## Cu-Al compound CuAl3 [#221]
PET-OMat-S (machine-learned potential) results
Hill shear modulus: 26.87 GPa
Hill-averaged Young's modulus: 74.30 GPa
energy relative to the C2/m phase: 26.82 meV per atom
VRH Poisson's ratio: 0.383
speed of sound (longitudinal, polycrystalline): 5.956 km s⁻¹
vt (polycrystal): 2.595 km s⁻¹

## In6As5Sb [#156]
PET-OMat-S (machine-learned potential) results
Hill shear modulus: 23.41 GPa
Hill-averaged Young's modulus: 60.05 GPa
C11: 81.15 GPa
C12: 30.76 GPa
C13: 25.55 GPa
C33: 88.18 GPa

## strontium cobalt oxide SrCo3O4 [#221]
PET-OMat-S (machine-learned potential) results
Hill shear modulus: 64.27 GPa
Hill-averaged Young's modulus: 165.8 GPa
C11: 225.8 GPa
C12: 84.28 GPa
C44: 60.28 GPa
VRH Poisson's ratio: 0.290

## AcN [P63mc]
PBEsol results
Hill shear modulus: 16.71 GPa
Hill-averaged Young's modulus: 46.95 GPa
C11: 110.9 GPa
C12: 87.61 GPa
C13: 71.20 GPa
C33: 82.30 GPa

## InGa3N4 [Cm]
GFN1-xTB (tight binding) results
Hill shear modulus: 43.46 GPa
Hill-averaged Young's modulus: 112.6 GPa
VRH Poisson's ratio: 0.296
estimated Vickers hardness (empirical correlation): 6.562 GPa
speed of sound (longitudinal, polycrystalline): 5.139 km s⁻¹
vt (polycrystal): 2.768 km s⁻¹

## Ru-Co-Pt-Ni compound RuCoPtNi [#25]
PET-OMat-S (machine-learned potential) results
Hill shear modulus: 108.8 GPa
Hill-averaged Young's modulus: 277.3 GPa
VRH Poisson's ratio: 0.274
speed of sound (longitudinal, polycrystalline): 5.094 km s⁻¹
vt (polycrystal): 2.842 km s⁻¹
Debye characteristic temperature from elastic data: 403.3 K

## Ge2CO2 [#119]
MACE-MPA-0+D3(BJ) (machine-learned potential) results
Hill shear modulus: 58.40 GPa
Hill-averaged Young's modulus: 146.5 GPa
C11: 287.0 GPa
C12: 33.17 GPa
C13: 60.38 GPa
C33: 101.3 GPa

## CdZnTe2 [P-4m2]
PBEsol results
Hill shear modulus: 18.52 GPa
Hill-averaged Young's modulus: 49.01 GPa
C11: 74.92 GPa
C12: 24.41 GPa
C13: 38.62 GPa